Simulation summary

CI/Ru(0001) by optB88-vdW//rev-vdW-DF2 (remark: the same calculation in rev-vdW-DF2 missed its lab check) → formation energy (against CH4(g), HI(g) and H2(g)) 0.43 eV